{"formula": "tetragonal Fe₃Pt", "sg": "I4/mmm, no. 139", "case": "(100) slab, 9.1 Å thin film", "xc": "DFT-LDA", "net magnetization [μB per atom]": 2.1}
{"formula": "orthorhombic Sc₃Si", "sg": "Pnma, no. 62", "case": "(100) slab, 10.7 Å thin film", "xc": "DFT (PBEsol)", "surface energy σ [J/m²]": 1.6}
{"formula": "rhombohedral K₅LiSb₂", "sg": "R-3m, no. 166", "xc": "PET-OMAD-S+D3(BJ) (machine-learned potential)", "softest optical mode frequency at q = 0 (negative if unstable) [cm⁻¹]": 39.21}
{"formula": "cubic BaPbFeNbO₆", "sg": "F-43m, no. 216", "xc": "HSE06 hybrid DFT", "net magnetization [μB per atom]": 0.5}
{"formula": "In4AlP4As", "sg": "I-4m2", "xc": "rev-vdW-DF2", "theoretical largest energy gap near the Fermi level [eV]": 0.596, "theoretical E_gap (HOMO-LUMO) [eV]": 0.596}
{"formula": "Rh5Pt2", "sg": "I4/mmm", "case": "neutral Rh vacancy (site 2 of 3), 35-atom cell, Rh-rich", "xc": "PET-OMat-S (machine-learned potential)", "E_form [eV]": 1.3}
{"formula": "tetragonal TiPtPdAu", "sg": "I-4m2, no. 119", "case": "(100) slab, 7.9 Å thin film", "xc": "DFT (PBEsol)", "DOS within ~0.2 eV of E_F [states/eV per atom]": 0.978}
{"formula": "tetragonal ScZrTe", "sg": "P4/nmm, no. 129", "case": "In_{Sc} center, 1-in-8 replacement", "xc": "HSE06 hybrid DFT", "DOS within ~0.4 eV of E_F [states/eV per atom]": 0.588}
{"formula": "rhombohedral PdAu₂", "sg": "R-3m, no. 166", "case": "(11-20) slab, 5.7 Å thin film", "xc": "HSE06 hybrid DFT", "remark": "doubtful: it includes the strain energy of another functional's geometry", "surface energy σ [J/m²]": 1.2}
{"formula": "La2BiO5", "sg": "C2", "case": "neutral La vacancy (site 3 of 4), 32-atom cell", "xc": "TASK", "total spin moment per cell [Bohr magnetons]": 1.001, "largest atomic spin magnetic moment [Bohr magnetons]": 0.506}
{"formula": "monoclinic ZrNbNiP", "sg": "P2₁/m, no. 11", "case": "neutral Ni_{Zr} center, 32-atom cell, μ_i = μ_i(pure element)", "xc": "MACE-MPA-0 (machine-learned potential)", "E_form [eV]": 2.3}
{"formula": "MAX-phase Ti₂GaN", "xc": "rev-vdW-DF2", "DOS within ~0.4 eV of E_F [states/eV per atom]": 0.443}